First-principles data

Formula  Symmetry  Case  Method  Remark  Result
titanium palladium germanide (TiPdGe)  P-62m, No. 189  -  DFT (r2SCAN)  -  √⟨u_c²⟩ of Ti at 298 K 0.077 Å; root-mean-square displacement of titanium perpendicular to the c axis at 298 K 0.077 Å; √⟨u_c²⟩ of Pd at 298 K 0.101 Å; root-mean-square displacement of palladium perpendicular to the c axis at 298 K 0.074 Å; √⟨u_c²⟩ of Ge at 298 K 0.073 Å; root-mean-square displacement of germanium perpendicular to the c axis at 298 K 0.078 Å
yttrium hafnium oxide (Y<sub>4</sub>Hf<sub>3</sub>O<sub>12</sub>)  P-1, No. 2  conduction-band electrons  HSE06 + spin-orbit coupling  -  Seebeck coefficient α for a doping density of 1e+18/cm³ at 900 K -714 μV/K; Seebeck coefficient α for a doping density of 1e+19/cm³ at 900 K -516 μV/K; Seebeck coefficient α for a doping density of 1e+20/cm³ at 900 K -320 μV/K; Seebeck coefficient α for a doping density of 1e+21/cm³ at 900 K -137 μV/K
K<sub>3</sub>PtHS<sub>2</sub>O<sub>6</sub>Cl<sub>2</sub>  Cmc2<sub>1</sub>, No. 36  -  DFT (r2SCAN)  has imaginary modes; without LO-TO splitting  highest-frequency Γ mode without LO–TO splitting 1572 cm-1
MgZnSe2  I-42d  holes  r2SCAN + spin-orbit coupling  -  (S²σ/τ)_max at T = 300 K 8.5 ×10¹⁰ W/(m K² s); (S²σ/τ)_max at T = 600 K 28 ×10¹⁰ W/(m K² s); (S²σ/τ)_max at T = 900 K 52 ×10¹⁰ W/(m K² s)